Simulation summary

orthorhombic Ag2SeO4(001) slab in Fddd, #70, 15.7 Å thick; PBEsol; E_vac − E_CBM: 5.8 eV